DFT (r2SCAN) gives Ba3PdAu in Amm2 a reflectivity at 450 nm of 29 %, a reflectivity at 550 nm of 45 %, a reflectivity at 633 nm of 48 % and a reflectivity at 650 nm of 48 %. DFT (r2SCAN) predicts that Ti5TaRu6 intermetallic in #71 has a reflectivity at 450 nm of 64 %, a reflectivity at 550 nm of 58 %, a reflectivity at 633 nm of 57 % and a reflectivity at 650 nm of 56 %. DFT (r2SCAN) gives BaPd2GaSn intermetallic in #129 a reflectivity at 450 nm of 45 %, a reflectivity at 550 nm of 70 %, a reflectivity at 633 nm of 68 % and a reflectivity at 650 nm of 67 %. r2SCAN+rVV10 predicts that InTe2Se in #11 has a reflectivity at 450 nm of 56 %, a reflectivity at 550 nm of 66 %, a reflectivity at 633 nm of 71 % and a reflectivity at 650 nm of 71 %. DFT (r2SCAN) gives Ca2Pt2Cd in Immm a reflectivity at 450 nm of 42 %, a reflectivity at 550 nm of 47 %, a reflectivity at 633 nm of 43 % and a reflectivity at 650 nm of 45 %. DFT (r2SCAN) predicts that the molybdenum boride Mo3B2 in #127 has a reflectivity at 450 nm of 50 %, a reflectivity at 550 nm of 58 %, a reflectivity at 633 nm of 64 % and a reflectivity at 650 nm of 65 %. DFT (r2SCAN) gives Hf5TaRh4 intermetallic in #123 a reflectivity at 450 nm of 38 %, a reflectivity at 550 nm of 48 %, a reflectivity at 633 nm of 59 % and a reflectivity at 650 nm of 61 %. DFT (r2SCAN) predicts that YCuGa6 in P4/mmm has a reflectivity at 450 nm of 64 %, a reflectivity at 550 nm of 61 %, a reflectivity at 633 nm of 62 % and a reflectivity at 650 nm of 62 %. DFT (r2SCAN) predicts that the niobium rhodium nitride Nb3RhN in #63 has a reflectivity at 450 nm of 54 %, a reflectivity at 550 nm of 58 %, a reflectivity at 633 nm of 59 % and a reflectivity at 650 nm of 59 %. DFT (r2SCAN) gives FePdGa2 intermetallic in #123 a reflectivity at 450 nm of 47 %, a reflectivity at 550 nm of 55 %, a reflectivity at 633 nm of 57 % and a reflectivity at 650 nm of 56 %. DFT (r2SCAN) predicts that MgPdPtZn intermetallic in #119 has a reflectivity at 450 nm of 54 %, a reflectivity at 550 nm of 60 %, a reflectivity at 633 nm of 65 % and a reflectivity at 650 nm of 66 %. DFT (r2SCAN) predicts that Hf2Ga in I4/mcm has a reflectivity at 450 nm of 47 %, a reflectivity at 550 nm of 40 %, a reflectivity at 633 nm of 44 % and a reflectivity at 650 nm of 45 %. DFT (r2SCAN) predicts that LuCdSn intermetallic in #139 has a reflectivity at 450 nm of 53 %, a reflectivity at 550 nm of 53 %, a reflectivity at 633 nm of 49 % and a reflectivity at 650 nm of 48 %. DFT (r2SCAN) gives Sc6CSe3S2 in C2/m a reflectivity at 450 nm of 23 %, a reflectivity at 550 nm of 19 %, a reflectivity at 633 nm of 27 % and a reflectivity at 650 nm of 30 %. DFT (r2SCAN) predicts that IrNb4S8 in P63/mmc has a reflectivity at 450 nm of 39 %, a reflectivity at 550 nm of 41 %, a reflectivity at 633 nm of 37 % and a reflectivity at 650 nm of 37 %. DFT (r2SCAN) gives Hf6NbAl5 in Cmmm a reflectivity at 450 nm of 56 %, a reflectivity at 550 nm of 55 %, a reflectivity at 633 nm of 57 % and a reflectivity at 650 nm of 58 %. DFT (r2SCAN) gives BaCu2Ga intermetallic in #166 a reflectivity at 450 nm of 43 %, a reflectivity at 550 nm of 61 %, a reflectivity at 633 nm of 62 % and a reflectivity at 650 nm of 60 %. DFT (r2SCAN) gives In7Sn4Bi in C2/m a reflectivity at 450 nm of 85 %, a reflectivity at 550 nm of 83 %, a reflectivity at 633 nm of 82 % and a reflectivity at 650 nm of 81 %. DFT (r2SCAN) predicts that Sc4Ir3Pd in P4/mmm has a reflectivity at 450 nm of 32 %, a reflectivity at 550 nm of 51 %, a reflectivity at 633 nm of 62 % and a reflectivity at 650 nm of 63 %. DFT (r2SCAN) gives La2PtGa10 intermetallic in #139 a reflectivity at 450 nm of 60 %, a reflectivity at 550 nm of 60 %, a reflectivity at 633 nm of 62 % and a reflectivity at 650 nm of 63 %. DFT (r2SCAN) predicts that MgNbRuRh in F-43m has a reflectivity at 450 nm of 59 %, a reflectivity at 550 nm of 54 %, a reflectivity at 633 nm of 51 % and a reflectivity at 650 nm of 52 %. DFT (r2SCAN) gives TaNb4Pt in P21/m a reflectivity at 450 nm of 57 %, a reflectivity at 550 nm of 64 %, a reflectivity at 633 nm of 67 % and a reflectivity at 650 nm of 67 %. DFT (r2SCAN) predicts that Ti3Ru intermetallic in #71 has a reflectivity at 450 nm of 54 %, a reflectivity at 550 nm of 55 %, a reflectivity at 633 nm of 58 % and a reflectivity at 650 nm of 58 %. r2SCAN+rVV10 gives the barium magnesium antimonide Ba3Mg2Sb4 in #12 a reflectivity at 450 nm of 40 %, a reflectivity at 550 nm of 36 %, a reflectivity at 633 nm of 36 % and a reflectivity at 650 nm of 35 %. DFT (r2SCAN) gives Sc2TiZn3 intermetallic in #123 a reflectivity at 450 nm of 49 %, a reflectivity at 550 nm of 49 %, a reflectivity at 633 nm of 50 % and a reflectivity at 650 nm of 50 %. DFT (r2SCAN) predicts that Pt15AgZn4 intermetallic in #123 has a reflectivity at 450 nm of 61 %, a reflectivity at 550 nm of 67 %, a reflectivity at 633 nm of 67 % and a reflectivity at 650 nm of 68 %. DFT (r2SCAN) predicts that MgCu4Bi in F-43m has a reflectivity at 450 nm of 58 %, a reflectivity at 550 nm of 63 %, a reflectivity at 633 nm of 64 % and a reflectivity at 650 nm of 64 %. DFT (r2SCAN) gives Y8CAs3Se4 in #166 a reflectivity at 450 nm of 28 %, a reflectivity at 550 nm of 28 %, a reflectivity at 633 nm of 20 % and a reflectivity at 650 nm of 18 %. DFT (r2SCAN) predicts that LaCoNi2 intermetallic in #160 has a reflectivity at 450 nm of 54 %, a reflectivity at 550 nm of 56 %, a reflectivity at 633 nm of 57 % and a reflectivity at 650 nm of 58 %. DFT (r2SCAN) gives La2Cu5Zn intermetallic in #63 a reflectivity at 450 nm of 51 %, a reflectivity at 550 nm of 55 %, a reflectivity at 633 nm of 65 % and a reflectivity at 650 nm of 66 %. DFT (r2SCAN) predicts that Mg2PdAu4Zn intermetallic in #123 has a reflectivity at 450 nm of 65 %, a reflectivity at 550 nm of 67 %, a reflectivity at 633 nm of 69 % and a reflectivity at 650 nm of 71 %. DFT (r2SCAN) gives Ta8Au in I4/mmm a reflectivity at 450 nm of 50 %, a reflectivity at 550 nm of 57 %, a reflectivity at 633 nm of 61 % and a reflectivity at 650 nm of 62 %.